DFT results

Q: What does GGA-PBEsol give for Cu2C2N2SeS (P3m1, #156) (2/2 superlattice)?
A: The computed band gap is 1.8 eV.

Q: What does HSE06+BSE give for α-cristobalite silica?
A: The binding energy of the lowest direct exciton is 1.376 eV and the refractive index at 589 nm with excitons is 1.564.
In experiments on it, the refractive index is 1.48 (cristobalite, average index). In experiments on SiO2 (α-quartz, P3121), the exciton binding energy is 0.6 eV (single crystal, approximate, absorption edge minus first exciton peak).